DFT results

We ran PBEsol on HSE06 geometries on Mn(Ga)–Ge(Ga) in wurtzite gallium mononitride (charge +1, spin 2, about C1 symmetry, nucleus: Mn with 4 N at 1.92 to 2.08 Å, part of the defect and with the most spin) (remark: transition-metal guests' couplings missed their lab check; the orbital term is left out, and may be large) and found that its ⁵⁵Mn Fermi contact parameter is -80.1 MHz and its ⁵⁵Mn dipolar HFC constant (A∥ − A_iso)/2 is -23.9 MHz.